First-principles data

At the GGA-PBEsol level, Nb2VPt (P42/mmc) shows a lattice constant a of 5.042 Å and a lattice constant c of 4.992 Å.
At the r2SCAN meta-GGA level, Ge5Si7 (P2) shows a lattice constant a of 5.535 Å, a lattice constant b of 5.534 Å and a lattice constant c of 8.731 Å.
At the r2SCAN meta-GGA level, La4Cu2O (I4/mmm) shows a lattice constant a of 4.992 Å and a lattice constant c of 14.36 Å.
According to r2SCAN meta-GGA, Al substituting for Ge (site 2 of 2) in La5Ge2Te (Fmmm) (1 in 8) has a lattice constant a of 11.99 Å, a lattice constant b of 11.78 Å, a lattice constant c of 13.93 Å, a mean distance from the doped site to its 9 nearest neighbours of 3.212 Å and a change in volume per atom of 0.194 %.
According to r2SCAN+rVV10, Ge8SSe5Te2 (Pm) has a lattice constant a of 9.124 Å, a lattice constant b of 3.870 Å and a lattice constant c of 12.02 Å.
According to r2SCAN meta-GGA, NaAg3TiSe4 (P-43m) has a lattice constant a of 6.239 Å.
According to r2SCAN meta-GGA, TiRuPtSn (Imm2) has a lattice constant a of 4.117 Å, a lattice constant b of 4.117 Å, a lattice constant c of 7.493 Å, a density of 12.10 g/cm³, a mean distance to the nearest neighbour of 2.783 Å and a mean distance from Pt to its 12 nearest neighbours of 2.826 Å.
According to r2SCAN meta-GGA, BaAu2AgGa (I-4m2) has a lattice constant a of 4.509 Å, a lattice constant c of 11.75 Å, a density of 9.854 g/cm³, a mean distance to the nearest neighbour of 2.879 Å and a shortest distance between two atoms of 2.729 Å.